Bi4 cluster on Ru(0001) (unreacted with the surface) was studied in GGA-PBEsol (remark: the same calculation in r2SCAN+rVV10 missed its lab check; a larger cell may hold a lower, longer shape), where its energy of the heaped or upright form less the flat-lying form equals 3.40 eV.

the aqueous cleavage of the Si-O bond of SiF3-OSi(OH)3 (a cluster model of SiO2) by H2SO4 (3 further explicit waters, etchant at 1 mol/L, its parts already together, associative path) was studied in PBE0-D3(BJ)/SMD//B3LYP-D4 (remark: this method missed its lab check), where its ΔG(separated reactants → reactant complex) at 25 °C equals 9.1 kJ mol⁻¹, its ΔG for forming the first intermediate, an adduct, from the separate reactants at 25 °C equals 20.9 kJ mol⁻¹, its relative free energy of TS2 at 25 °C (Si-O bond formation, separated reactants taken as zero) equals 59.7 kJ mol⁻¹, its ΔG of the second intermediate vs. separated reactants (adduct, 25 °C) equals 50.5 kJ mol⁻¹, its ΔG(INT3, adduct) vs. separated reactants at 25 °C equals 57.5 kJ mol⁻¹ and its relative Gibbs energy of TS4 (Si-O bond breaking, 25 °C, separated reactants set to zero) equals 64.1 kJ mol⁻¹.

an isolated slab with 8 metal-atom layers built from bulk ferroelectric Pca21 ZrO2 in the (101) orientation (1 by 2 cell, polar axis c, positive face takes up 1 OH⁻ and negative face an equal number of H⁺ per 74 Å² cell) was studied in r2SCAN+rVV10 (remark: not checked against measurements; includes the effect of the field from its faces' net charge), where its slab energy in excess of the bulk crystal and free H2O at 0 K, divided by the total area of both surfaces equals 1.732 J m⁻², its energy measured from the monoclinic (P21/c) bulk and a reservoir of free H2O at 0 K equals 535.7 meV per cation and its reaction energy relative to the bare film per pair of charges added to the surfaces, with uptake of H2O (negative if favorable) equals -3.809 eV.

The reaction O-H* + SiMe3Cl → O-SiMe3* + HCl (SiMe3Cl = chlorotrimethylsilane) on a-HfO2 with an OH site density of 6.7 sites/nm² (1.19 nm² surface unit cell) was studied in optB88-vdW//r2SCAN+rVV10 (remark: r2SCAN+rVV10 missed its lab check on barriers; a lower path may exist; one patch of a glass that a learned potential made), where its activation barrier from the adsorbed state equals 0.98 eV and its energy of the transition state with respect to the separated reactants equals 0.04 eV.

Within r2SCAN+rVV10, polar orthorhombic (Pca21) ZrO2 with N on 3.12% of the anion sites and H on 3.12% of the anion sites (stress-free, Zr32O60N2H2 cell, single domain, axis 1 the long one and 3 along the polarization as counted from fluorite) (remark: not checked against measurements) is found to have an elastic stiffness C44 of 82 GPa, an elastic stiffness C55 of 86 GPa and an elastic stiffness C66 of 119 GPa.

palladium nitride (Pd2N) (space group Pnnm, orthorhombic) was studied in rev-vdW-DF2 (remark: not checked against measurements; counts from a falsely ferromagnetic state of an element; has imaginary modes), where its ΔH_f(298 K) from Pd(s) and N2(g, 1 bar), harmonic approximation equals 0.568 eV/atom.

The band of the Si-N stretch of NH2 bonded to Hf and Si (mixed with the motion of the slab's own bonds; one mode per cell) at the reacting site after the step N-H* + Hf(NEtMe)4 → N-Hf(NEtMe)3* + HNEtMe on α-cristobalite SiO2(101) with 4.9 NH2 per nm² (1.6 nm² cell) was studied in r2SCAN+rVV10 (remark: one of several forms of this termination; the product may have lower forms), where its mean length of the bonds involved in the stretch equals 1.756 Å and its bond-parallel Cartesian force constant k_∥ between the two bonded atoms equals 16.0 eV/Å².

Within ωB97M-V//ωB97X-D3(BJ), the gas-phase negative-ion formation process OsBr + e⁻ → Br⁻ + Os (remark: not checked against measurements; includes a large, rough spin-orbit shift) is found to have a thermochemical onset at 0 K of -0.34 eV.

a wurtzite Al0.67Sc0.33N(0001) capacitor with short-circuited Pt(111) electrodes (8 cation planes thick, ordered alloy with zigzag chains of the rarer cation, fcc Pt strained to fit the film, abrupt single-domain model, with 1/3 N added for each outermost cation at its top interface, at the bottom electrode) was studied in LDA on r2SCAN+rVV10 geometries (remark: the same calculation in r2SCAN+rVV10 missed its lab check; includes any change in the interface's bonding), where its change in the interfacial barrier E_C − E_F on ferroelectric switching (P away from minus toward the electrode) equals -0.28 eV.

Within r2SCAN ΔSCF on r2SCAN+rVV10 geometries, a surface N atom (bonded to 2 H and Si, and to In of the adsorbate; donating an H bond to N; 0.1 Å below the adsorbate-free surface's top heavy atom) beside intact adsorbed InMe3 on NH2/H-terminated Si(100)-(2×1) (one of each per dimer, all NH2 on the same side of the dimer row) (at a coverage of 0.85/nm²) (remark: its lab check passed, but had no case like this) is found to have a N 1s core ionization energy (relative to the vacuum level of the surface with no adsorbate, calibrated using one experimental peak) of 402.80 eV.

the gas-phase reaction Al(C2H5)2(dmap) → Al(dmap) + CH3CH2CH2CH3 (dmap: 1-dimethylamino-2-propoxide) was studied in ωB97M-V//PBE0-D3(BJ) (remark: not checked against measurements), where its heat of reaction, ΔH, at 298 K equals 130.8 kJ mol⁻¹.

The reaction Ag* + Cl* + NH3(g) → Ag vacancy + AgCl(NH3)(g) at a top Ag atom (originally bonded to 4 Cl) on (100) surface of AgCl (surface unit cell of 1.81 nm²) was studied in r2SCAN+rVV10 (remark: not checked against measurements; the whole slab distorted, so it may not be the real surface), where its net reaction energy per atom removed equals 1.58 eV.